DFT results

In experiments on Sb2Se1.5Te1.5 (alloy), the optical gap is 0.09 eV (optical properties). With HSE06, we obtain for Sb<sub>4</sub>Se<sub>3</sub>Te<sub>3</sub> in Immm, no. 71 a theoretical band gap of 0.00 eV.

Calculations on Li<sub>2</sub>H<sub>6</sub>SO<sub>3</sub> in Amm2, no. 38 with HSE06+D3 yield a theoretical band gap of 4.33 eV.

Calculations on the (100) face of AuSn<sub>5</sub>Sb<sub>4</sub> in I4/mmm, no. 139 (6.4 Å film) with HISS yield a theoretical band gap of 0.00 eV.

With PBEsol, we obtain for the (110) surface of Nb2MoCo in P4/mmm (8.9 Å film) a theoretical band gap of 0.00 eV.

Calculations on HgTlInPbBr<sub>4</sub> in Cm, no. 8 with PBEsol+D3(BJ) (remark: doubtful: it relaxed to a cell whose proportions differ from the given one's by over 8%) yield a theoretical band gap of 1.13 eV.

With HSEsol, we obtain for AuAgSb in F-43m, no. 216 a theoretical band gap of 0.00 eV.

With HSE06, we obtain for the (110) face of K<sub>2</sub>LiGaAs<sub>2</sub> in Cmce, no. 64 (9.6 Å film) a theoretical band gap of 1.55 eV.

Calculations on a (111) thin film of Ir<sub>6</sub>Al<sub>2</sub>B (about 9 Å thick (on the ordered crystal's own axes), with In for the outermost Al) with r2SCAN yield a theoretical band gap of 0.00 eV.

Experimentally, CsAgCl2 (Cmcm) has an optical gap of 4.38 eV (powder, indirect, microcrystals grown with NaCl additive (Na/Ag = 0.5), Tauc plot). With WC, we obtain for the (100) face of tetragonal CsAgCl<sub>2</sub> (5.0 Å film) a theoretical band gap of 2.77 eV.

Calculations on the (110) face of orthorhombic Ti<sub>3</sub>Sn (15.0 Å film) with HSE06 yield a theoretical band gap of 0.00 eV.

Calculations on a (001) film of Mg2Zr2Zn (about 10 Å thick (on the ordered crystal's own axes), with In for the outermost Mg) with vdW-DF2 yield a theoretical band gap of 0.00 eV.

With HISS, we obtain for the (100) face of Sc<sub>4</sub>TiN<sub>4</sub> in I4/m, no. 87 (10.4 Å film) a theoretical band gap of 0.00 eV.

Calculations on inverse Heusler Mn<sub>2</sub>CoAl with HSE06 (remark: doubtful) yield a theoretical band gap of 0.00 eV.

Calculations on the (110) surface of MnFe2PdNi2 in P4/mmm (3.7 Å film) with HSE06 yield a theoretical band gap of 0.00 eV.

With optB88-vdW, we obtain for Co2PtCu4 in P1 a theoretical band gap of 0.00 eV.

With HSE12, we obtain for an ultrathin sheet of LiCN<sub>4</sub>H<sub>2</sub>O in P-1, no. 2 (2 layers) a theoretical band gap of 5.94 eV.

With HSE06, we obtain for HfPdNiAl in P-3m1, no. 164 a theoretical band gap of 0.00 eV.

Calculations on Cu<sub>2</sub>TiSe<sub>3</sub> in Cm, no. 8 with MS-B86bl yield a theoretical band gap of 0.50 eV.

With r²SCAN+SOC, we obtain for the (10-10) face of LaPd<sub>2</sub>Ga in R-3m, no. 166 (7.6 Å film) a theoretical band gap of 0.00 eV.

With HSE06+D3(BJ), we obtain for an ultrathin sheet of MgSc<sub>2</sub>Br<sub>6</sub> in C2/m, no. 12 (2 layers) a theoretical band gap of 0.00 eV.

Calculations on an ultrathin sheet of NbFeSe<sub>2</sub> in P2<sub>1</sub>/c, no. 14 (2 layers) with HSE06+D3(BJ) yield a theoretical band gap of 0.00 eV.

Calculations on the (010) face of CdHgS<sub>2</sub> in Pmc2<sub>1</sub>, no. 26 (14.3 Å film) with PBEsol yield a theoretical band gap of 0.75 eV.

Calculations on the (100) face of W<sub>2</sub>IrRh in I4/mmm, no. 139 (9.7 Å film) with HSE06 yield a theoretical band gap of 0.00 eV.

Calculations on the (010) surface of Sc2PdCuAl4 in Amm2 (10.3 Å film) with HSE06 yield a theoretical band gap of 0.00 eV.

With HISS, we obtain for the (100) face of AuAg<sub>2</sub>In in I-4m2, no. 119 (4.2 Å film) a theoretical band gap of 0.00 eV.

With PBEsol, we obtain for the (010) face of AgCo<sub>2</sub>NiF<sub>8</sub> in Cmmm, no. 65 (10.2 Å film) (remark: not the ground state) a theoretical band gap of 0.00 eV.

Calculations on the (010) face of Ni<sub>7</sub>Al<sub>3</sub> in C2/m, no. 12 (7.3 Å film) with HSE06 yield a theoretical band gap of 0.00 eV.

With r2SCAN, we obtain for the (110) face of TaIrSi in Pnma, no. 62 (9.7 Å film) a theoretical band gap of 0.00 eV.

Calculations on HfMn<sub>4</sub>P<sub>2</sub> in P4<sub>2</sub>/mnm, no. 136 with HSE06 yield a theoretical band gap of 0.00 eV.

With r2SCAN, we obtain for Mg<sub>3</sub>Y<sub>2</sub>LuIr<sub>2</sub>Au in Amm2, no. 38 a theoretical band gap of 0.00 eV.

Calculations on the (110) face of Pd<sub>2</sub>In in C2/m, no. 12 (14.7 Å film) with r²SCAN+rVV10 yield a theoretical band gap of 0.00 eV.

With HSEsol, we obtain for a (110) film of TiCo2Si (about 8 Å thick, with Rh for the outermost Co) a theoretical band gap of 0.00 eV.